Simulation summary

[r²SCAN] CsScMnBr6 in P312: cell volume per atom = 37.9 Å^3/atom